IrNiSi in F4̄3m, antimony-on-silicon substitution (Sb_{Si}), sublattice concentration 1/8; r2SCAN; a-axis length: 5.505 angstrom; average of the 8 shortest interatomic distances from the doping site: 2.505 angstrom; lattice volume change on a per-atom basis: 3.467 %
(010) F₂MnO surface in P2₁/c, thickness t = 9.8 Å; SevenNet-0 (machine-learned potential); γ_surf: 0.37 J/m²
ordered Cd₀.₁₂₅Zn₀.₈₇₅O in Pmm2, neutral missing zinc atom (v_{Zn}) (site 4 of 4), 32-site supercell; HSE06; theoretical largest eigenvalue gap in the neighborhood of the Fermi level: 1.051 eV; theoretical HOMO-LUMO energy gap ΔEHL: 0.121 eV; net magnetic moment of the simulation cell (spin only): 2 μ_B; largest on-site spin moment: 0.431 μ_B
BrCs₂F₂I₃ in I4mm; PBEsol+D3(BJ); direction-averaged hole mass mh (harmonic mean): 1.589 m_0